First-principles data

With DFT (PBEsol), we obtain for the Li-Pt-In compound LiPtIn2 (Fm-3m) an incompressibility of 100 GPa.

Calculations on the iridium cobalt silicide IrCoSi2 (Pmn2_1) with MACE-MPA-0 (machine-learned potential) (remark: doubtful: it relaxed to a cell whose proportions differ from the given one's by over 8%) yield an incompressibility of 188 GPa.